Simulation summary

compound	symmetry	case	functional	remark	result
BaTeF<sub>6</sub>	Fdd2	-	DFT (PBEsol)	doubtful	orientationally averaged effective hole mass (harmonic average) 4.734 mₑ
Al<sub>2</sub>SeS	P-6m2	+4.5% (0001) biaxial strain	PBE+D3(BJ)	-	orientationally averaged effective hole mass (harmonic average) 0.459 mₑ; strain energy per atom 32.58 meV atom⁻¹; mean in-plane stress σ<sub>∥</sub> (positive = tensile) 4.776 GPa
Cd<sub>2</sub>SSe	Cm	-	DFT (PBEsol)	-	orientationally averaged effective hole mass (harmonic average) 0.237 mₑ
CaSnTi2O6	P4/mmm	-	DFT (PBE)	-	orientationally averaged effective hole mass (harmonic average) 0.815 mₑ
GeSi3O8	C2/m	-	revTPSS	-	orientationally averaged effective hole mass (harmonic average) 1.238 mₑ
HfSiC<sub>2</sub>	P6<sub>3</sub>mc	-	mBJ	-	orientationally averaged effective hole mass (harmonic average) 0.630 mₑ
YAlGa<sub>2</sub>N<sub>4</sub>	I-4	uniaxial [001] strain of +0.8%	optB88-vdW	-	orientationally averaged effective hole mass (harmonic average) 1.790 mₑ
Pb<sub>3</sub>ZrTi<sub>2</sub>O<sub>9</sub>	P4mm	+3% (001) biaxial strain	DFT (PBEsol)	-	orientationally averaged effective hole mass (harmonic average) 0.555 mₑ; strain energy per atom 13.64 meV atom⁻¹; mean in-plane stress σ<sub>∥</sub> (positive = tensile) 5.897 GPa